First-principles data

Compound; Case; Theory; Remark; Segregation energy at the most stable site, relative to a substitutional site in bulk RuAl (negative = favorable segregation) [eV]
S substituting for Al at the Σ3 (112)[1-10] symmetric tilt grain boundary in CsCl-type RuAl; one solute atom per 0.87 nm²; RPBE; not checked against measurements; -0.33